Computed values

## the first transition state in the aqueous cleavage of the Si-O bond of Si(OH)3-OSiF3 (a cluster model of SiO2) by acid hydrolysis with H3O⁺, 3 further explicit waters, etchant at 1 mol/L, associative path; at this point: Si-O forms
B3LYP-D4/C-PCM results
silicon–oxygen separation along the bond to the leaving group: 1.684 angstrom
abs(ν$_{imag}$): 136 cm-1
forming Si–O bond distance: 2.355 angstrom
∠(forming bond, bond to LG): 178 °

## second intermediate in the aqueous cleavage of the Si-O bond of Si(OH)F2-OSi(OH)3 (a cluster model of SiO2) by HF with H3O⁺, 3 further explicit waters, etchant at 1 mol/L, its parts already together, associative path; at this point: adduct
B3LYP-D4/C-PCM results
silicon–oxygen separation along the bond to the leaving group: 1.873 angstrom

## fourth intermediate in the aqueous cleavage of the Si-O bond of Si(OSiH3)F2-OSiH3 (a cluster model of SiO2) by water (helped by HF), 3 further explicit waters, etchant at 1 mol/L, associative path; at this point: adduct
B3LYP-D4/C-PCM results
silicon–oxygen separation along the bond to the leaving group: 1.942 angstrom

## first TS in the Si-O bond-breaking reaction of OH⁻(aq) with the SiO$_{2}$ model cluster Si(OH)$_{2}$F-OSiH$_{3}$, no further explicit waters, etchant at 1 mol/L, associative path; at this point: Si-O forms and H transfer
B3LYP-D4/C-PCM results
silicon–oxygen separation along the bond to the leaving group: 1.630 angstrom
abs(ν$_{imag}$): 165 cm-1
forming Si–O bond distance: 2.482 angstrom
∠(forming bond, bond to LG): 90 °

## the third transition state in the aqueous cleavage of the Si-O bond of Si(OSiH3)2(NH2)-OSiH3 (a cluster model of silicon oxynitride) by HF2⁻, 3 further explicit waters, etchant at 1 mol/L, associative path; at this point: Si-O breaks
B3LYP-D4/C-PCM results
silicon–oxygen separation along the bond to the leaving group: 2.873 angstrom
abs(ν$_{imag}$): 86 cm-1

## the fourth transition state in the aqueous cleavage of the Si-O bond of Si(OSiH3)(OH)2-OSiH3 (a cluster model of SiO2) by water, 3 further explicit waters, in pure water, associative path; at this point: Si-O breaks
B3LYP-D4/C-PCM results
silicon–oxygen separation along the bond to the leaving group: 2.278 angstrom
abs(ν$_{imag}$): 142 cm-1

## gas-phase transition state leading from Si(OCH$_{3}$)$_{3}$(CH$_{2}$CH$_{2}$CH$_{3}$) and cyclic OSiH$_{2}$OSiH$_{2}$OSiH$_{2}$ to Si(OCH$_{3}$)$_{2}$(CH$_{2}$CH$_{2}$CH$_{3}$)(OSiH$_{2}$OSiH$_{2}$OSiH$_{2}$OCH$_{3}$), singlet path, step 2 of 2; second reactant: a molecular model of a siloxane ring of three Si; surface modeled: silica
ωB97X-D3(BJ) results
Si-O distance (shorter bond that the reaction breaks): 1.84 Å
Si-O Mayer bond order (shorter bond that the reaction breaks): 0.67
Si-O distance (longer bond that the reaction breaks): 1.86 Å
Si-O Mayer bond order (longer bond that the reaction breaks): 0.64
Si–O distance for the shorter bond formed in the reaction: 1.74 angstrom
Si–O bond order (Mayer) for the shorter of the bonds formed in the reaction: 0.82

## second transition state in the aqueous cleavage of the Si-O bond of SiH(OSiH3)2-OSiH3 (a cluster model of hydrogen silsesquioxane) by acid hydrolysis with H3O⁺, 3 further explicit waters, etchant at 1 mol/L, associative path; at this point: Si-O breaks and H transfer
B3LYP-D4/C-PCM results
silicon–oxygen separation along the bond to the leaving group: 2.101 angstrom
abs(ν$_{imag}$): 502 cm-1